Calculated properties

Within DFT-HSE06, YGe3 (space group Cmcm) (r2SCAN structure, axes c < a < b) is found to have a product ρλ of resistivity and mean free path (constant mean free path, along a) of 12.8 ×10⁻¹⁶ Ω m², a product ρλ of resistivity and mean free path (constant mean free path, along b) of 41.4 ×10⁻¹⁶ Ω m², a product ρλ of resistivity and mean free path (constant mean free path, along c) of 12.2 ×10⁻¹⁶ Ω m² and a product ρλ of resistivity and mean free path (constant mean free path, from the conductivity's mean over directions) of 16.3 ×10⁻¹⁶ Ω m². Within r2SCAN + spin-orbit coupling, iodine (space group Immm) (r2SCAN structure, axes a < b < c) (remark: without dispersion, so weakly bound layers or chains may lie too far apart; the lattice has imaginary phonons at 295 K in one or more functionals) is found to have a product ρλ of resistivity and mean free path (constant mean free path, along a) of 7.51 ×10⁻¹⁶ Ω m², a product ρλ of resistivity and mean free path (constant mean free path, along b) of 21.5 ×10⁻¹⁶ Ω m², a product ρλ of resistivity and mean free path (constant mean free path, along c) of 1010 ×10⁻¹⁶ Ω m² and a product ρλ of resistivity and mean free path (constant mean free path, from the conductivity's mean over directions) of 16.6 ×10⁻¹⁶ Ω m². RhGa3 (space group Cmcm) (r2SCAN structure, axes a < c < b) was studied in DFT-r2SCAN, where its product ρλ of resistivity and mean free path (constant mean free path, along a) equals 20.8 ×10⁻¹⁶ Ω m², its product ρλ of resistivity and mean free path (constant mean free path, along b) equals 14.5 ×10⁻¹⁶ Ω m², its product ρλ of resistivity and mean free path (constant mean free path, along c) equals 14.2 ×10⁻¹⁶ Ω m² and its product ρλ of resistivity and mean free path (constant mean free path, from the conductivity's mean over directions) equals 16.0 ×10⁻¹⁶ Ω m². Mg2Rh (space group I4/mmm) was studied in LAK (remark: not checked against measurements), where its product ρλ of resistivity and mean free path (constant mean free path, along a) equals 15.2 ×10⁻¹⁶ Ω m², its product ρλ of resistivity and mean free path (constant mean free path, along c) equals 10.6 ×10⁻¹⁶ Ω m² and its product ρλ of resistivity and mean free path (constant mean free path, averaged over directions) equals 13.2 ×10⁻¹⁶ Ω m². orthorhombic nickel monosilicide (space group Pnma) was studied in r2SCAN + spin-orbit coupling (remark: not checked against measurements), where its product ρλ of resistivity and mean free path (constant mean free path, along a) equals 10.6 ×10⁻¹⁶ Ω m², its product ρλ of resistivity and mean free path (constant mean free path, along b) equals 13.2 ×10⁻¹⁶ Ω m², its product ρλ of resistivity and mean free path (constant mean free path, along c) equals 14.6 ×10⁻¹⁶ Ω m² and its product ρλ of resistivity and mean free path (constant mean free path, averaged over directions) equals 12.6 ×10⁻¹⁶ Ω m². B2 ScAl was studied in r2SCAN + spin-orbit coupling (remark: not checked against measurements), where its product ρλ of resistivity and mean free path (constant mean free path) equals 19.6 ×10⁻¹⁶ Ω m². L12 ScPd3 (space group Pm-3m) (r2SCAN structure) was studied in DFT-HSE06, where its product ρλ of resistivity and mean free path (constant mean free path) equals 14.9 ×10⁻¹⁶ Ω m². Mg2Ir5GeB2 (space group P4/mbm) (r2SCAN structure) was studied in r2SCAN + spin-orbit coupling, where its product ρλ of resistivity and mean free path (constant mean free path, along a) equals 45.0 ×10⁻¹⁶ Ω m², its product ρλ of resistivity and mean free path (constant mean free path, along c) equals 17.4 ×10⁻¹⁶ Ω m² and its product ρλ of resistivity and mean free path (constant mean free path, from the conductivity's mean over directions) equals 29.4 ×10⁻¹⁶ Ω m². Ni13In9 (space group C2/m) (r2SCAN structure, axes b < c < a) was studied in r2SCAN + spin-orbit coupling, where its product ρλ of resistivity and mean free path (constant mean free path, from the conductivity's mean over directions) equals 17.4 ×10⁻¹⁶ Ω m². Li2AgSn (space group F-43m) was studied in LAK (remark: not checked against measurements), where its product ρλ of resistivity and mean free path (constant mean free path) equals 12.2 ×10⁻¹⁶ Ω m². rutile niobium dioxide (r2SCAN structure) was studied in LAK (remark: the lattice has imaginary phonons at 295 K in one or more functionals), where its product ρλ of resistivity and mean free path (constant mean free path, along a) equals 20.9 ×10⁻¹⁶ Ω m², its product ρλ of resistivity and mean free path (constant mean free path, along c) equals 6.38 ×10⁻¹⁶ Ω m² and its product ρλ of resistivity and mean free path (constant mean free path, from the conductivity's mean over directions) equals 11.9 ×10⁻¹⁶ Ω m². Within DFT-PBEsol, Ta2AlC MAX phase (remark: not checked against measurements) is found to have a product ρλ of resistivity and mean free path (constant mean free path, along a) of 9.91 ×10⁻¹⁶ Ω m², a product ρλ of resistivity and mean free path (constant mean free path, along c) of 41.5 ×10⁻¹⁶ Ω m² and a product ρλ of resistivity and mean free path (constant mean free path, averaged over directions) of 13.3 ×10⁻¹⁶ Ω m². YRhSi (space group Pnma) (r2SCAN structure, axes b < a < c) was studied in LAK, where its product ρλ of resistivity and mean free path (constant mean free path, along a) equals 29.4 ×10⁻¹⁶ Ω m², its product ρλ of resistivity and mean free path (constant mean free path, along b) equals 15.7 ×10⁻¹⁶ Ω m², its product ρλ of resistivity and mean free path (constant mean free path, along c) equals 27.6 ×10⁻¹⁶ Ω m² and its product ρλ of resistivity and mean free path (constant mean free path, from the conductivity's mean over directions) equals 22.4 ×10⁻¹⁶ Ω m². Pd5Al3 (space group Pbam) (r2SCAN structure, axes c < a < b) was studied in DFT-PBEsol, where its product ρλ of resistivity and mean free path (constant mean free path, along a) equals 20.3 ×10⁻¹⁶ Ω m², its product ρλ of resistivity and mean free path (constant mean free path, along b) equals 17.9 ×10⁻¹⁶ Ω m², its product ρλ of resistivity and mean free path (constant mean free path, along c) equals 15.2 ×10⁻¹⁶ Ω m² and its product ρλ of resistivity and mean free path (constant mean free path, from the conductivity's mean over directions) equals 17.6 ×10⁻¹⁶ Ω m². Within DFT-PBEsol, Mg4Rh7P6 (space group Im-3m) (r2SCAN structure) is found to have a product ρλ of resistivity and mean free path (constant mean free path) of 28.8 ×10⁻¹⁶ Ω m². Within DFT-HSE06, YMoC2 (space group Pnma) (r2SCAN structure, axes b < a < c) is found to have a product ρλ of resistivity and mean free path (constant mean free path, along a) of 29.8 ×10⁻¹⁶ Ω m², a product ρλ of resistivity and mean free path (constant mean free path, along b) of 17.6 ×10⁻¹⁶ Ω m², a product ρλ of resistivity and mean free path (constant mean free path, along c) of 22.2 ×10⁻¹⁶ Ω m² and a product ρλ of resistivity and mean free path (constant mean free path, from the conductivity's mean over directions) of 22.1 ×10⁻¹⁶ Ω m².